DFT results

initially clean Mo(100) with 5.1 Cl atoms added per nm², recoil ejection of Cl from the surface, single recoil event of 4.962 eV, outermost Cl knocked outward at 0° to the surface normal, 2 Cl-Mo bonds to the substrate, 0.79 nm² supercell at 0 K
functional: r2SCAN molecular dynamics
outward normal displacement of Cl at t = 10.16 fs: 0.51 Å
outward normal displacement of Cl at t = 22.25 fs: 1.04 Å
outward normal displacement of Cl at t = 36.76 fs: 1.58 Å
outward normal displacement of Cl at t = 51.25 fs: 2.02 Å
outward normal displacement of Cl at t = 71.91 fs: 2.55 Å